Computed values

DFT-r2SCAN run on Si diffusion in bulk W (remark: this method missed its lab check) finished: energy of the substitutional Si above the most stable state of Si there = 0.00 eV, energy of the pair of substitutional Si and a vacancy on W sites above the most stable state of Si there = 3.23 eV
DFT-r2SCAN run on Si diffusion along the coincidence interface of Ru(0001) with Si-terminated 3C-SiC(111), coincidence-site match of 4:3 surface cells, θ = 30°, SiC strain 1.4%, 1.4% (remark: this method missed its lab check; an idealized interface) finished: energy of the substitutional Si above the most stable state of Si there = 0.00 eV, energy of the pair of substitutional Si and a vacancy on Ru sites above the most stable state of Si there = 1.80 eV, energy of the Si interstitial or interstitialcy above the most stable state of Si there = 2.37 eV